Simulation summary

Q: What does rev-vdW-DF2//r2SCAN+rVV10 give for Et2S adsorbed on α-cristobalite SiO2(101) with 4.9 single silanols per nm² (0.61 intact molecules per nm²) (remark: the same calculation in r2SCAN+rVV10 missed its lab check)?
A: The adsorption energy E_ads (negative = exothermic) is -0.71 eV.